Simulation summary

At the DFT (r2SCAN) level, NiMn2MgAs2 [P-4m2, tetragonal] shows a magnetic moment of 0.00 μB per atom. At the DFT (r2SCAN) level, MgPo [Fm-3m] shows a magnetic moment of 0.00 μB per atom. According to DFT (r2SCAN), Co4CN5 [P-4m2, tetragonal] has a magnetic moment of 0.00 μB per atom. According to r2SCAN+U, TlFeO4C [Pbcm, orthorhombic] has a magnetic moment of 0.00 μB per atom. According to SCAN, AlMn3B [Pm-3m, cubic] has a magnetic moment of 1.88 μB per atom. According to DFT (r2SCAN), Nb2SrBa2As4 [Pmn21, orthorhombic] has a magnetic moment of 0.00 μB per atom. At the r2SCAN+rVV10 level, AlGeBi [P2/m, monoclinic] shows a magnetic moment of 0.00 μB per atom. At the DFT (r2SCAN) level, Fe2GaAl [I4/mmm] shows a magnetic moment of 0.00 μB per atom. According to DFT (r2SCAN), Sc3MgSi [Cmce] (remark: the magnetic order is undecided) has a magnetic moment of 0.28 μB per atom. According to DFT (r2SCAN), YSbO4 [P2/c, monoclinic] has a magnetic moment of 0.00 μB per atom. At the DFT (r2SCAN) level, SrW5Ge3 [Pmma] shows a magnetic moment of 0.00 μB per atom. At the hybrid DFT (HSE06) level, In2Ca2SrN4 [P21/m, monoclinic] shows a magnetic moment of 0.00 μB per atom. At the DFT (r2SCAN) level, ZnLa2SrO5 [P21/c, monoclinic] shows a magnetic moment of 0.00 μB per atom. At the DFT (r2SCAN) level, RuNaKO4 [Pna21, orthorhombic] shows a magnetic moment of 0.00 μB per atom. At the r2SCAN+U level, IrTiMnO6 [P-31m, trigonal] shows a magnetic moment of 0.00 μB per atom. At the r2SCAN+rVV10 level, CaBr2F8 [P4/mcc] shows a magnetic moment of 0.00 μB per atom.